Crystal & Space group & System & Theory & Formation energy [eV per atom] \\
\hline
triclinic SnTl$_2$Te$_2$ & P1, No. 1 & spin-restricted & r2SCAN+rVV10 & -0.30 \\
cubic Ir$_3$Fe & Pm$\bar{3}$m, No. 221 & - & DFT-r2SCAN & -0.08 \\
tetragonal V$_2$TiO$_3$ & P4/mmm, No. 123 & - & DFT-r2SCAN & -2.38 \\
CsMnFeSb2 & Cmmm & - & DFT-r2SCAN & -0.30 \\
tetragonal FeN & P4$_2$/mmc, No. 131 & - & DFT-r2SCAN & 0.11 \\
tetragonal ZrNa$_6$O$_5$ & I4mm, No. 107 & - & DFT-HSE06 & -1.92 \\
Ag2BaS2 & P-3m1 & - & r2SCAN+rVV10 & -1.05 \\
rhombohedral Cr$_3$ScMg$_2$S$_8$ & R$\bar{3}$m, No. 166 & - & DFT-r2SCAN & -1.43 \\
rhombohedral La$_2$I$_2$Br & R$\bar{3}$m, No. 166 & - & r2SCAN+rVV10 & -1.59 \\
tetragonal Pt$_4$CsSi$_4$ & I4/m, No. 87 & - & DFT-r2SCAN & -0.59 \\
Fe3GeO6 & Cc & - & r2SCAN+U & -1.69 \\
CoAsS & P21/c & - & DFT-PBE & -0.45 \\
tetragonal Ga$_9$Hf$_3$Ge$_2$ & P4/mmm, No. 123 & - & DFT-PBE & -0.26 \\
orthorhombic AlPtCa & Pnma, No. 62 & - & DFT-PBE & -0.96 \\
Rb2Zn3GeAs4 & C222 & - & r2SCAN+rVV10 & -0.41 \\
tetragonal NbMnO$_4$ & P$\bar{4}$2$_1$m, No. 113 & - & DFT-r2SCAN & -2.55 \\
MnCrSe2 & Pnnm & - & DFT-r2SCAN & -0.79 \\
hexagonal Be$_{17}$Rh$_2$ & P$\bar{6}$m2, No. 187 & - & DFT-PBE & -0.26 \\
GeAs2O5 & I-4 & - & DFT-PBE & -1.33 \\
hexagonal Al$_3$Ni$_2$Sc$_3$ & P$\bar{6}$2m, No. 189 & - & DFT-PBE & -0.53 \\
trigonal WVC & P3m1, No. 156 & - & DFT-r2SCAN & -0.33 \\
hexagonal CoCsI$_3$ & P6$_3$/mmc, No. 194 & - & DFT-PBE & -0.63 \\
orthorhombic IrCoP & Pnma, No. 62 & - & DFT-r2SCAN & -0.32 \\
cubic In$_3$TlCl$_4$ & Pm$\bar{3}$m, No. 221 & - & DFT-PBE & -0.89 \\